DFT-r2SCAN run on tungsten nickel boride W2NiB3 in Cmcm finished: average volume per atom = 10 Å³/atom
HSE06, on r2SCAN+rVV10's cells run on tetragonal AgCsCl2 finished: pressure coefficient dE_g/dp of the HSE06 bandgap = 117 meV per GPa, volume deformation potential aV of the HSE06 gap = -2.65 eV